{"formula": "zircon-type hafnium orthosilicate", "case": "-1% axial strain in the [001] direction", "xc": "HSE06", "total energy per atom referenced to zero strain [meV/atom]": 1.502, "tension-positive uniaxial stress [GPa]": -4.352}
{"formula": "ordered CGe₀.₅Si₀.₅", "sg": "R3m", "case": "at 8 gigapascals", "xc": "r2SCAN+rVV10", "average DOS within approximately ±0.2 eV of the Fermi level [states/eV per atom]": 0.236}
{"formula": "ordered Ga₀.₂₅Al₀.₇₅P₀.₅Sb₀.₅", "sg": "Amm2", "case": "-3% axial strain in the [001] direction", "xc": "HSE06", "unit-cell parameter a [angstrom]": 4.146, "b [angstrom]": 8.292, "c-axis lattice parameter [angstrom]": 11.31, "ρ [g cm⁻³]": 3.898, "average nearest-neighbor distance [angstrom]": 2.466, "minimum distance from P to its nearest neighbors [angstrom]": 2.418}
{"formula": "Li3BiTe4", "sg": "I4/mmm", "xc": "r2SCAN", "unit-cell parameter a [angstrom]": 6.058, "c-axis lattice parameter [angstrom]": 11.90, "ρ [g cm⁻³]": 5.630, "average nearest-neighbor distance [angstrom]": 2.947}
{"formula": "MnSc₂Zn", "sg": "Cmmm", "case": "magnetic configuration: parallel", "xc": "LDA", "average DOS within approximately ±0.4 eV of the Fermi level [states/eV per atom]": 1.138, "spin polarisation in the vicinity of the Fermi level [%]": -45.53, "largest atomic spin magnetic moment [Bohr magnetons]": 1.629}
{"formula": "C₉H₉ClO₃", "sg": "P2₁", "xc": "LDA", "hole eff. mass (directional harmonic avg.) [mₑ]": 2.677}
{"formula": "AsCuSSi", "sg": "R3m", "xc": "TASK", "hole eff. mass (directional harmonic avg.) [mₑ]": 0.472, "median energy of optical transitions [eV]": 5.072}
{"formula": "ordered ZrPtSe₂.₅Te₁.₅", "sg": "Pm", "case": "+0.8% axial strain in the [100] direction", "xc": "r2SCAN+rVV10", "longest Se–X distance (X = first-shell neighbor) [angstrom]": 2.820, "mean lateral strain ε_lat [%]": -0.186}
{"formula": "PbPtTi", "sg": "F-43m", "xc": "PET-OMat-S+D3(BJ) (machine-learned potential)", "GH [GPa]": 39.01, "E_VRH [GPa]": 107.0, "elastic stiffness coefficient c11 [GPa]": 181.8, "elastic stiffness coefficient c12 [GPa]": 117.5, "elastic stiffness coefficient c44 [GPa]": 44.36, "polycrystalline Poisson's ratio ν (Hill average)": 0.372}
{"formula": "trifluoromethyl iodide", "sg": "Cmc2₁", "case": "(010) plane strained biaxially by +1.5%", "xc": "HSE06+D3", "calculated E_gap [eV]": 4.80}
{"formula": "B₄VW", "sg": "Pmmm", "case": "+1% axial strain in the [100] direction", "xc": "r2SCAN", "longest W–X distance (X = first-shell neighbor) [angstrom]": 2.361, "mean lateral strain ε_lat [%]": -0.237}
{"formula": "CaBi2O6", "sg": "P-31m", "case": "-1% biaxial strain in the (10-10) plane", "xc": "TM", "calculated minimum direct band gap [eV]": 1.708}
{"formula": "Ni4Co2AuIn3", "sg": "Pm", "case": "+1.5% biaxial strain in the (001) plane", "xc": "SevenNet-l3i5 (machine-learned potential)", "average volume per atom [Å³/atom]": 16.0}
{"formula": "MoPd₉Ta₂", "sg": "P4/mmm", "case": "(001) plane strained biaxially by +1.2%", "xc": "EAM (force field)", "average volume per atom [Å³/atom]": 15.6}
{"formula": "Ta6W5Co", "sg": "Immm", "xc": "MACE-MPA-0 (machine-learned potential)", "bulk elastic modulus [GPa]": 287}
{"formula": "C15 HfNi₂", "xc": "r2SCAN", "bulk elastic modulus [GPa]": 194}